DFT results

| Compound | Space group | Functional | Result |
|---|---|---|---|
| Ca3CdBr6Cl2 | C2/m | r2SCAN + SOC | hole-band spin splitting 0.00 meV; spin-splitting parameter α of the valence band 0.00 eV Å; conduction-band spin splitting Δ_c 0.00 meV; CB spin-splitting coefficient α 0.00 eV Å |
| BiCuCr2O8 | I-4m2 | r2SCAN + SOC | hole-band spin splitting 5 meV; spin-splitting parameter α of the valence band 0.07 eV Å; conduction-band spin splitting Δ_c 34 meV |
| monoclinic Au2GeTe2 | P21/c, monoclinic | r2SCAN + SOC | hole-band spin splitting 0.00 meV; spin-splitting parameter α of the valence band 0.00 eV Å; conduction-band spin splitting Δ_c 0.00 meV; CB spin-splitting coefficient α 0.00 eV Å |
| orthorhombic Rb2As3 | Fmmm, orthorhombic | r2SCAN + SOC | hole-band spin splitting 0.00 meV; spin-splitting parameter α of the valence band 0.00 eV Å; conduction-band spin splitting Δ_c 0.00 meV; CB spin-splitting coefficient α 0.00 eV Å |
| tetragonal Ba2Ca2SbAsO | I4mm, tetragonal | r2SCAN + SOC | hole-band spin splitting 0.00 meV; conduction-band spin splitting Δ_c 0.00 meV |
| US2O9 | P-1 | r2SCAN + SOC | hole-band spin splitting 0.00 meV; spin-splitting parameter α of the valence band 0.00 eV Å; conduction-band spin splitting Δ_c 0.00 meV; CB spin-splitting coefficient α 0.00 eV Å |
| tetragonal NaAgPdCl6 | P42nm, tetragonal | r2SCAN + SOC | hole-band spin splitting 16 meV; conduction-band spin splitting Δ_c 0.00 meV; CB spin-splitting coefficient α 0.11 eV Å |
| rhombohedral InS | R-3m, rhombohedral | r2SCAN + SOC | hole-band spin splitting 0.00 meV; spin-splitting parameter α of the valence band 0.00 eV Å; conduction-band spin splitting Δ_c 0.00 meV; CB spin-splitting coefficient α 0.00 eV Å |
| tetragonal NaYTe4O10 | P42/nbc, tetragonal | r2SCAN + SOC | hole-band spin splitting 0.00 meV; spin-splitting parameter α of the valence band 0.00 eV Å; conduction-band spin splitting Δ_c 0.00 meV; CB spin-splitting coefficient α 0.00 eV Å |
| triclinic C16H17NO5S | P-1, triclinic | r2SCAN + SOC | hole-band spin splitting 0.00 meV; spin-splitting parameter α of the valence band 0.00 eV Å; conduction-band spin splitting Δ_c 0.00 meV; CB spin-splitting coefficient α 0.00 eV Å |
| SrP3 | C2/m | r2SCAN + SOC | hole-band spin splitting 0.00 meV; spin-splitting parameter α of the valence band 0.00 eV Å; conduction-band spin splitting Δ_c 0.00 meV; CB spin-splitting coefficient α 0.00 eV Å |
| monoclinic Sn2SBrCl | P2/c, monoclinic | r2SCAN + SOC | hole-band spin splitting 0.00 meV; spin-splitting parameter α of the valence band 0.00 eV Å; conduction-band spin splitting Δ_c 0.00 meV; CB spin-splitting coefficient α 0.00 eV Å |
| tetragonal Rb5AgO2S | P4/mmm, tetragonal | r2SCAN + SOC | hole-band spin splitting 0.00 meV; spin-splitting parameter α of the valence band 0.00 eV Å; conduction-band spin splitting Δ_c 0.00 meV; CB spin-splitting coefficient α 0.00 eV Å |
| tetragonal MgGeP2 | P-4m2, tetragonal | r2SCAN + SOC | hole-band spin splitting 0.00 meV; conduction-band spin splitting Δ_c 0.00 meV |
| Na3TlIn2Br6 | C2/m | r2SCAN + SOC | hole-band spin splitting 0.00 meV; spin-splitting parameter α of the valence band 0.00 eV Å; conduction-band spin splitting Δ_c 0.00 meV; CB spin-splitting coefficient α 0.00 eV Å |
| orthorhombic BaSr3Si2 | Pmc21, orthorhombic | r2SCAN + SOC | hole-band spin splitting 0.00 meV; spin-splitting parameter α of the valence band 0.08 eV Å; conduction-band spin splitting Δ_c 0.00 meV; CB spin-splitting coefficient α 0.07 eV Å |